First-principles data

Within DFT (PBEsol), BaSrMg3O5 (Imm2) (remark: doubtful: the cell and its end members may not have kept one structure) is found to have a mixing energy relative to Sr2Mg3O5 and Ba2Mg3O5 in the Immm structure of 9.901 meV atom⁻¹.